DFT (LDA) predicts that HgZn2N6F6 [C2/m, monoclinic] (remark: doubtful: it includes the strain energy of another functional's geometry) has an E_f of -1.28 eV atom⁻¹. DFT-PBEsol predicts that Ni2PbF6 [P-31m, trigonal] has an E_f of -1.89 eV atom⁻¹.